Computed values

Q: What does r2SCAN+rVV10 give for Rb2TbBiSe4 (P2/m, No. 10)?
A: The electron density-of-states effective mass is 0.49 m_0, the effective density of states for electrons at T = 300 K is 8.6e+18 cm⁻³, the energy difference between the first and second conduction bands is 0.59 eV, the effective mass of a hole (m*_h) is 0.86 m_0, the valence-band density-of-states effective mass is 1.6 m_0 and the effective density of states in the valence band at 300 K is 5.3e+19 cm⁻³.

Task: estimate the r2SCAN+U result for Zn7Mo6O24 (P-1).
Answer: electron density-of-states effective mass 7.3 m_0, effective density of states for electrons at T = 300 K 5e+20 cm⁻³, energy separation to the next conduction band of the same spin 0.03 eV, effective mass of a hole (m*_h) 16 m_0, valence-band density-of-states effective mass 11 m_0 and effective density of states in the valence band at 300 K 9.2e+20 cm⁻³

Task: estimate the r2SCAN+rVV10 result for C8H6CrO4 (P-1).
Answer: electron density-of-states effective mass 15 m_0, effective density of states for electrons at T = 300 K 1.5e+21 cm⁻³, energy difference between the first and second conduction bands 0.01 eV, effective mass of a hole (m*_h) 49 m_0, valence-band density-of-states effective mass 23 m_0 and effective density of states in the valence band at 300 K 2.8e+21 cm⁻³

Q: What does r2SCAN+rVV10 give for C5H7O2Tl (Iba2)?
A: The electron density-of-states effective mass is 2.8 m_0, the effective density of states for electrons at T = 300 K is 1.2e+20 cm⁻³, the energy difference between the first and second conduction bands is 0.07 eV, the effective mass of a hole (m*_h) is 9.0 m_0, the valence-band density-of-states effective mass is 13 m_0 and the effective density of states in the valence band at 300 K is 1.2e+21 cm⁻³.

Q: What does r2SCAN+U give for Ce2SiO4Se (Pbcm, No. 57)?
A: The electron density-of-states effective mass is 14 m_0, the effective density of states for electrons at T = 300 K is 1.4e+21 cm⁻³, the energy separation to the next conduction band of the same spin is 0.00 eV, the energy of the opposite-spin conduction band minimum above the CBM is 0.79 eV, the effective mass of a hole (m*_h) is 20 m_0 and the valence-band density-of-states effective mass is 6.3 m_0.

Q: What does r2SCAN+U give for Ba2MnUO6 (Fm-3m, No. 225)?
A: The electron density-of-states effective mass is 35 m_0, the effective density of states for electrons at T = 300 K is 5.2e+21 cm⁻³, the energy separation to the next conduction band of the same spin is 0.76 eV, the energy of the opposite-spin conduction band minimum above the CBM is 0.21 eV, the effective mass of a hole (m*_h) is 3.2 m_0 and the valence-band density-of-states effective mass is 11 m_0.

Task: estimate the DFT-r2SCAN result for VHO (F-43m, No. 216).
Answer: electron density-of-states effective mass 4.8 m_0, effective density of states for electrons at T = 300 K 2.7e+20 cm⁻³, energy separation to the next conduction band of the same spin 0.00 eV, energy of the opposite-spin conduction band minimum above the CBM 0.05 eV, effective mass of a hole (m*_h) 0.95 m_0 and valence-band density-of-states effective mass 1.9 m_0

Q: What does DFT-r2SCAN give for CeNpN2Te (I4mm)?
A: The electron density-of-states effective mass is 24 m_0, the effective density of states for electrons at T = 300 K is 3e+21 cm⁻³, the energy separation to the next conduction band of the same spin is 0.00 eV, the effective mass of a hole (m*_h) is 3.5 m_0, the valence-band density-of-states effective mass is 3.4 m_0 and the effective density of states in the valence band at 300 K is 1.5e+20 cm⁻³.

Task: estimate the DFT-r2SCAN result for tetragonal double perovskite barium holmium tantalate.
Answer: electron density-of-states effective mass 2.2 m_0, effective density of states for electrons at T = 300 K 7.9e+19 cm⁻³, energy difference between the first and second conduction bands 0.00 eV, effective mass of a hole (m*_h) 2.5 m_0, valence-band density-of-states effective mass 10 m_0 and effective density of states in the valence band at 300 K 7.9e+20 cm⁻³

Q: What does r2SCAN+rVV10 give for K3GdCl6 (P21/c, No. 14)?
A: The electron density-of-states effective mass is 29 m_0, the effective density of states for electrons at T = 300 K is 4e+21 cm⁻³, the energy separation to the next conduction band of the same spin is 0.00 eV, the energy of the opposite-spin conduction band minimum above the CBM is 1.21 eV, the effective mass of a hole (m*_h) is 8.9 m_0 and the valence-band density-of-states effective mass is 4.5 m_0.

Task: estimate the r2SCAN+rVV10 result for Tl2HgSnCl4 (C2/m, No. 12).
Answer: electron density-of-states effective mass 0.63 m_0, effective density of states for electrons at T = 300 K 1.3e+19 cm⁻³, energy difference between the first and second conduction bands 1.09 eV, effective mass of a hole (m*_h) 0.53 m_0, valence-band density-of-states effective mass 0.54 m_0 and effective density of states in the valence band at 300 K 9.8e+18 cm⁻³

Q: What does r2SCAN+U give for BaTm2NiO5 (Pnma)?
A: The electron density-of-states effective mass is 2.9 m_0, the effective density of states for electrons at T = 300 K is 1.2e+20 cm⁻³, the energy separation to the next conduction band of the same spin is 0.28 eV, the effective mass of a hole (m*_h) is 2.7 m_0, the valence-band density-of-states effective mass is 6.3 m_0 and the effective density of states in the valence band at 300 K is 3.9e+20 cm⁻³.